crystal & symmetry & system & theory & remark & result & experimental value \\
\hline
Al4Ni3Co & R3, No. 146 & - & r2SCAN & doubtful: it includes the strain energy of another functional's geometry & enthalpy of formation -0.55 eV/atom & - \\
Ga3PAs2 & P3m1, No. 156 & +1.5% biaxial strain parallel to (0001), zero out-of-plane strain & PBE & - & softest optical mode frequency at q = 0 (negative if unstable) 56.88 cm⁻¹ & - \\
PdCoPtMn & P4mm, No. 99 & using the MnFeCoPd cell parameters & PBEsol & - & c-axis Drude plasma frequency 5.340 eV; direction-averaged ρλ 6.745 10⁻¹⁶ Ω m²; ρ0λ within the basal plane 5.933 10⁻¹⁶ Ω m²; ρ0 × λ (∥ c) 9.286 10⁻¹⁶ Ω m² & - \\
Mg3PAs & Pmm2, No. 25 & (001) in-plane biaxial strain of +3% & PBEsol & - & total energy per atom referenced to zero strain 13.72 meV per atom; average in-plane normal stress (+ tensile, − compressive) 3.106 GPa & - \\
VSiC2 & P3m1 & - & PBE & - & ρ 3.877 g/cc; average nearest-neighbor distance ⟨dNN⟩ 1.910 Å; a 3.127 Å; lattice parameter c 10.43 Å; average distance from the V site to its 4 nearest neighbors 1.954 Å & - \\
In3YN4 & Pm-3m, No. 221 & - & WC & - & computed band gap 0.00 eV & - \\
Hf2ZrNb2N5 & R-3m & +1% biaxial strain in the (0001) plane & PBE & doubtful & total energy per atom referenced to zero strain 3.071 meV per atom & - \\
GaIn3O6 & R3 & - & WC & - & computed smallest valence-to-conduction band gap at the same k-point 1.113 eV & - \\
gamma-triphosphorus pentanitride & - & uniaxially strained by -1.2% along [001] & LDA & - & computed band gap 2.58 eV & P3N5 (amorphous): optical gap = 5.1 eV (film, approximate value) \\
AlGa2InSb4 & Pmm2, No. 25 & -2.25% biaxial strain parallel to (100), zero out-of-plane strain & SevenNet-0 (machine-learned potential) & - & total energy per atom referenced to zero strain 9.937 meV per atom; average in-plane normal stress (+ tensile, − compressive) -2.344 GPa & - \\
GaIn3Cu4O8 & P-3m1, No. 164 & +1.5% biaxial strain parallel to (0001), zero out-of-plane strain & PBEsol & - & total energy per atom referenced to zero strain 4.130 meV per atom; average in-plane normal stress (+ tensile, − compressive) 3.669 GPa & - \\
PtTi3Si4 & Pm, No. 6 & (010) in-plane biaxial strain of +1.5% & PBE & - & DOS within ~0.2 eV of EF 0.651 states/eV per atom; total energy per atom referenced to zero strain 4.106 meV per atom; average in-plane normal stress (+ tensile, − compressive) 2.998 GPa & - \\